First-principles data

When CaCo4In6 (I-42m) is calculated with r2SCAN meta-GGA, the net magnetic moment μ is 0.00 Bohr magnetons per atom.
When orthorhombic NbO2Cl (Pnma) is calculated with r2SCAN+rVV10, the mean Bader atomic volume of niobium is 9.4 Å³, the mean Bader atomic volume of oxygen is 13.0 Å³ and the mean Bader atomic volume of chlorine is 28.1 Å³.
When orthorhombic Nb3CuC (Cmcm) is calculated with r2SCAN meta-GGA, the mean atoms-in-molecules (AIM) charge on Nb is 1.07 e, the mean atoms-in-molecules (AIM) charge on Cu is -1.24 e and the mean atoms-in-molecules (AIM) charge on C is -1.96 e.
When BaCo8P4 (I4/m) is calculated with r2SCAN meta-GGA, the volume per atom is 13.2 Å³/atom.